Calculated properties

rev-vdW-DF2 gives Cu(CH3C(O)CHC(CH2)O) adsorbed on Al-terminated θ-CuAl2(001) a Cu-O bond length of the adsorbed species of 2.16 angstrom.